DFT (PBEsol) predicts that Ag2ZnSnTe4 [I-42m] has a lowest optical phonon frequency at Γ (imaginary shown as negative) of 33.61 cm^-1, a lattice thermal conductivity (κ<sub>xx</sub> + κ<sub>yy</sub> + κ<sub>zz</sub>)/3 at 300 K of 2.323 W/(m K), a lattice thermal conductivity κ<sub>⊥</sub> (normal to c) at 300 K of 2.439 W/(m K), a c-axis lattice thermal conductivity at 300 K of 2.090 W/(m K) and an orientation-averaged phonon thermal conductivity at 300 K for isotopically pure material of 2.340 W/(m K).
rMGGAC gives Fr6Te2SeS [P3] (remark: doubtful) an electron effective mass of 0.67 m₀.